First-principles data

* Co (space group No. 225): WC magnetic moment per atom 1.62 μB/atom; vs lab value: saturation moment per atom = 1.7 μB (fcc, bulk phase value)
* Cr3CoPdNi (space group P4mm): optB88-vdW (remark: doubtful) magnetic moment per atom 0.77 μB/atom
* VNiSi (space group No. 216): PBEsol magnetic moment per atom 0.29 μB/atom
* Ta7Fe6 (space group R-3m), spins alternating (0001) planes: PBE magnetic moment per atom 0.00 μB/atom
* NiFe (space group Pmmn), +2% biaxial strain in the (001) plane: LDA magnetic moment per atom 1.57 μB/atom; vs lab value: unstrained Fe0.5Ni0.5 (alloy, Fm-3m): saturation moment per atom = 1.56 μB (single crystal, 300 K, disordered, volume magnetization)
* Th2MnN3 (space group C2/m): optB86b-vdW magnetic moment per atom 0.00 μB/atom
* Ba2EuWO6 (space group No. 12): PBE+U magnetic moment per atom 0.70 μB/atom
* IrMoSe4, 2D sheet: LDA magnetic moment per atom 0.14 μB/atom
* EuIr2As2 (space group No. 154): PBE+U magnetic moment per atom 1.40 μB/atom
* Cr2AlSbSe6 (space group No. 146): PBE magnetic moment per atom 0.60 μB/atom
* Ca3CoCrO6 (space group No. 167): PBE+U magnetic moment per atom 0.09 μB/atom
* BaBi2V2O9 (space group No. 36): r²SCAN magnetic moment per atom 0.00 μB/atom
* Bi2IrFeO6 (space group No. 99): r²SCAN magnetic moment per atom 0.51 μB/atom
* rutile-type CuF2 (space group No. 136): PBEsol magnetic moment per atom 0.00 μB/atom
* SnVH3 (space group No. 63): PBEsol magnetic moment per atom 0.31 μB/atom
* EuPt4In4 (space group No. 194): PBE+U magnetic moment per atom 0.78 μB/atom
* Y12Co6Pb (space group Im-3): PBE magnetic moment per atom 0.00 μB/atom
* SbVCl4I4 (space group No. 47), sheared by +4.5% between the [100] and [001] axes: r2SCAN+rVV10 magnetic moment per atom 0.10 μB/atom
* Pt3Fe3Co2 (space group P-4m2), on the lattice of Mn3Fe3Co2: LDA magnetic moment per atom 1.11 μB/atom
* Fe3ZnC (space group No. 221), under biaxial strain of +0.8% in the (001) plane: LDA magnetic moment per atom 0.82 μB/atom
* MoVS4 (space group No. 187), under biaxial strain of +1.5% in the (0001) plane: rev-vdW-DF2 magnetic moment per atom 0.13 μB/atom
* TaVS2Se2 (space group No. 156), cell parameters taken from TaReS2Se2: r2SCAN+rVV10 magnetic moment per atom 0.14 μB/atom
* Fe7Ni (space group No. 229), +1.6% (111) biaxial strain, out-of-plane dimension fixed: PBE magnetic moment per atom 2.34 μB/atom
* TaNbMo2Co8 (space group No. 156), under uniaxial strain of +2% in the [1-100] direction, other dimensions fixed: PBEsol (remark: doubtful) magnetic moment per atom 0.22 μB/atom